Calculated properties

| crystal | space group | system | method | principal hyperfine value of Be-9, smallest in magnitude [MHz] | ⁹Be hyperfine tensor principal value intermediate in absolute size [MHz] | ⁹Be hyperfine eigenvalue with the largest magnitude [MHz] |
|---|---|---|---|---|---|---|
| C | Fd-3m | Be_C–Si_C center, charge -1, spin 1/2, about C3v symmetry, nucleus: Be with 3 C at 1.61 Å and 1 Si at 1.86 Å, part of the defect, 1.86 Å from the atom with the most spin | hybrid DFT (HSE06) | -12.8 | -12.8 | -29.3 |
| 4H-SiC | - | Be_Si–Be_Si center, 4H polytype, charge -1, spin 1/2, on the hexagonal site of Si and the hexagonal site of Si, about C1 symmetry, nucleus: Be with 3 C at 1.73 to 1.89 Å, part of the defect, 2.17 Å from the atom with the most spin | hybrid DFT (HSE06) | 0.07 | 5.33 | 5.57 |